Calculated properties

Crystal	Symmetry	Functional	Remark	Energy of mixing from YZn2Ga2 and LaZn2Ga2 in the I4/mmm structure [meV/atom]
Ga4Zn4YLa	Cmmm	AM05	doubtful: it includes the strain energy of another functional's geometry	4.694